First-principles data

NaBa4B3N6 [Im-3m], N-site C (CN), 1 in 12 by r²SCAN -> net spin moment of the cell 1 μB, largest spin moment on one atom 0.262 μB
CuBC4N4 [P-43m], Br substituting for B, 1 in 4 by r²SCAN -> net spin moment of the cell 2 μB, largest spin moment on one atom 1.024 μB
K3V5O14 [P31m], P substituting for O (site 1 of 4), 1 in 28 by GGA-PBEsol -> net spin moment of the cell 1 μB, largest spin moment on one atom 0.408 μB
K2PdO2 [Cmc21], K-site Sr (SrK) (18-fold site), 1 in 12 by r²SCAN -> net spin moment of the cell 1 μB, largest spin moment on one atom 0.336 μB
BaFeTeO6 [P312], neutral Te self-interstitial (Te_i), 27-atom cell by SCAN+rVV10 -> net spin moment of the cell 14 μB, largest spin moment on one atom 4.053 μB
triclinic CaGe2O5, Ge-site Ag (AgGe) (site 3 of 3), 1 in 8 by r²SCAN -> net spin moment of the cell 1 μB, largest spin moment on one atom 0.576 μB
Rb2LiRhH6 [P-3m1], neutral Rh monovacancy (VRh), 60-atom cell by TASK -> net spin moment of the cell 2.993 μB, largest spin moment on one atom 0.200 μB
hexagonal lithium potassium sulfate, O-site P (PO) (2-fold site), 1 in 24 by r2SCAN+rVV10 -> net spin moment of the cell 1 μB, largest spin moment on one atom 0.362 μB
Tl2InBiBr6 [R3], Cd substituting for Tl (site 2 of 2), 1 in 8 by GGA-PBEsol (remark: doubtful: the moment doesn't fit the electron count, so bands are partly filled on this k-mesh) -> net spin moment of the cell 0.750 μB, largest spin moment on one atom 0.171 μB
Cs2BaThS4 [P2/m], S-site As (AsS) (next to 1 Th), 6.25% As by GGA-PBEsol -> net spin moment of the cell 1 μB, largest spin moment on one atom 0.544 μB
GdTaO4 [P2/c], K substituting for Gd, 1 in 4 by r²SCAN -> net spin moment of the cell 19 μB, largest spin moment on one atom 6.747 μB
Mn2FeAl [F-43m], neutral Mn on the Fe site (MnFe), 32-atom cell by BEEF-vdW (remark: doubtful: a reported test of magnetic order or of stability may not show what is said of it) -> net spin moment of the cell 55.06 μB, largest spin moment on one atom 2.990 μB
beta-InSe, substitutional Re on the Se site, 25% Re by r2SCAN+rVV10 (remark: doubtful) -> net spin moment of the cell 0.449 μB, largest spin moment on one atom 0.114 μB
Ga3Al3P4As2 [P-4m2], Ga-site Hg (HgGa) (next to 4 As), 1 in 12 by BEEF-vdW (remark: doubtful) -> net spin moment of the cell 0.334 μB, largest spin moment on one atom 0.035 μB
Mg2Cd4SeTe5 [Pmm2], neutral Mg monovacancy (VMg) (site 1 of 2), 24-atom cell by GGA-PBEsol (remark: doubtful) -> net spin moment of the cell 0.416 μB, largest spin moment on one atom 0.056 μB
HfTi2VO8 [Cm], neutral O vacancy (site 8 of 8), 36-atom cell by PBEsol+U -> net spin moment of the cell 5 μB, largest spin moment on one atom 1.838 μB
H6CoN2Cl2 [Imma], neutral N-on-Cl antisite, 44-atom cell by WC -> net spin moment of the cell 4 μB, largest spin moment on one atom 0.943 μB
CuC2N3 (copper(I) dicyanamide) [Cmcm], N-site Se (SeN) (next to 1 C), 1 in 24 by rev-vdW-DF2 -> net spin moment of the cell 1 μB, largest spin moment on one atom 0.286 μB
tetragonal barium titanate [P4mm], Ti-site Mg (MgTi), 25% Mg by AK13 -> net spin moment of the cell 2.003 μB, largest spin moment on one atom 0.184 μB
AlSBr [C2/m], Al-site Ge (GeAl), 1 in 12 by SCAN+rVV10 -> net spin moment of the cell 1 μB, largest spin moment on one atom 0.214 μB
Ca2RuAgO6 [R3], Ca-site K (KCa) (site 1 of 2), 1 in 14 by r2SCAN+D3(BJ)-ATM -> net spin moment of the cell 6 μB, largest spin moment on one atom 1.262 μB
Al4CO4 [Cmc21], Ti substituting for Al (site 2 of 3), 1 in 24 by SOGGA -> net spin moment of the cell 0.993 μB, largest spin moment on one atom 0.808 μB
CaAl2O4 (monocalcium aluminate) [P21/m], Al-site Pb (PbAl) (site 1 of 2), 1 in 8 by LDA -> net spin moment of the cell 0.963 μB, largest spin moment on one atom 0.419 μB
Rb2OsF2Cl4 [C2/m], neutral Cl monovacancy (VCl), 36-atom cell by r2SCAN+D3(BJ)-ATM (remark: doubtful: the run may have ended in a false, metastable or unconverged electronic or spin state) -> net spin moment of the cell 7 μB, largest spin moment on one atom 1.132 μB
LiFeO3 [P1], neutral Fe monovacancy (VFe) (site 2 of 2), 30-atom cell by r2SCAN+rVV10 (remark: not the ground state; doubtful: the run may have ended in a false, metastable or unconverged electronic or spin state) -> net spin moment of the cell 12 μB, largest spin moment on one atom 2.241 μB
MgZn4O5 [R3m], O-site N (NO) (site 4 of 5), 20% N by LDA (remark: doubtful) -> net spin moment of the cell 0.149 μB, largest spin moment on one atom 0.079 μB
molybdite (molybdenum trioxide), Mo-site As (AsMo), 25% As by r²SCAN -> net spin moment of the cell 1 μB, largest spin moment on one atom 0.645 μB
K2PtBr4 [P4/mmm], Se substituting for Br, 1 in 16 by r²SCAN -> net spin moment of the cell 1 μB
scheelite-type barium tungstate [I41/a], W-site Mg (MgW), 25% Mg by AM05 -> net spin moment of the cell 4 μB, largest spin moment on one atom 0.749 μB
β-vanadium pentoxide, vanadium-site Ir (Ir_V) (4-fold site), 1 in 8 by rVV10 -> net spin moment of the cell 2 μB, largest spin moment on one atom 0.742 μB
TiVCl6 [C2/m], vanadium-site Cd (Cd_V), 1 in 4 by rVV10 -> net spin moment of the cell 3 μB, largest spin moment on one atom 2.072 μB
Mg2GeO4 (magnesium orthogermanate) [Imma], Ge-site Nb (NbGe), 1 in 4 by r2SCAN+D3(BJ) -> net spin moment of the cell 1 μB